DFT-r2SCAN run on (100) Ti₂VSi₂ surface (P4/mbm), 9.6 Å thick (remark: doubtful) finished: WF = 4.03 eV
DFT-r2SCAN run on (101̄0) KSrSb surface (P6₃/mmc), 10.0 Å thick (remark: doubtful) finished: WF = 3.61 eV
r²SCAN+rVV10 run on (010) ZrNbNiP surface (P2₁/m), 3.6 Å thick finished: WF = 3.44 eV
DFT-r2SCAN run on (010) CaNi₂P₄ surface (Fddd), 11.5 Å thick finished: WF = 3.96 eV
vdW-DF-C09 run on Sc5Pt4Ga (P4/mmm), (110) surface, 4.6 Å film finished: WF = 3.36 eV
DFT (LDA) run on PtCu2Al (C2/m), (010) surface, 6.9 Å film finished: WF = 4.38 eV
DFT-HSE06 run on La4Pd2Ag5 (P2/m), (100) surface, 22.1 Å film finished: WF = 3.40 eV
BEEF-vdW run on WRh2 (I41/amd), (001) surface, 11.5 Å film finished: WF = 5.13 eV
r²SCAN+rVV10 run on (100) Y₄ZnGa₃ surface (Imm2), 9.9 Å thick finished: WF = 3.30 eV
DFT-HSE06 run on (100) Zr₂In surface (C2/m), 11.5 Å thick finished: WF = 4.46 eV
r²SCAN+D3(BJ) run on HfZrS₂Te₂ (P2/m), nanosheet, 3 layers thick (remark: doubtful) finished: WF = 5.11 eV
DFT-r2SCAN run on (110) HfFePtAl surface (F4̄3m), 8.7 Å thick finished: WF = 4.46 eV
DFT-HSE06 run on AgCu7 (P4/mmm), (110) surface, 9.2 Å film finished: WF = 4.18 eV
DFT-r2SCAN run on YTi2Al4 (I4/mmm), (100) surface, 10.3 Å film finished: WF = 4.45 eV
DFT (LDA) run on (100) BaMg₂AgSi surface (I4mm), 9.1 Å thick finished: WF = 3.28 eV
HSE03 run on (001) V₂NiSi₂ surface (C2/m), 7.6 Å thick finished: WF = 4.21 eV
vdW-DF3-opt2 run on (100) Ti₅In₂Bi surface (I4/mmm), 8.4 Å thick finished: WF = 4.23 eV
DFT (LDA) run on iron (Fe) (R3̄m), (0001) surface, 13.5 Å thick finished: WF = 5.51 eV; vs experiment: Fe (Im-3m): work function 4.81 eV
DFT-r2SCAN run on (110) MgCo₃Al₂ surface (P4/mmm), 4.0 Å thick finished: WF = 3.96 eV
DFT-HSE06 run on HfTa2Nb2, (0001) film, about 10 Å thick (on the ordered crystal's own axes), with Mo for the outermost Ta finished: WF = 4.21 eV
DFT-r2SCAN run on (112̄0) RuNi surface (P3m1), 5.2 Å thick (remark: doubtful) finished: WF = 4.41 eV
DFT-r2SCAN run on (001) Pt₂Pd₅ surface (C2/m), 18.2 Å thick finished: WF = 4.73 eV
DFT-HSE06 run on (110) RuPtNiAl₃ surface (P4mm), 6.4 Å thick (remark: doubtful) finished: WF = 4.91 eV
DFT-r2SCAN run on MgPdAu6 (Fmmm), (110) surface, 9.3 Å film finished: WF = 4.93 eV